{"compound": "hcp iron(0001)", "method": "r2SCAN", "work function φ [eV]": 4.95, "experiment": "Fe (Im-3m): work function 4.7 eV (approximate value, photoelectric)"}